First-principles data

Within optB86b-vdW, a FeNiTe2(11-20) slab in P-3m1 (7.8 Å thick layer) (remark: doubtful: it includes the strain energy of another functional's geometry) is found to have a specific surface energy of 0.72 J m⁻².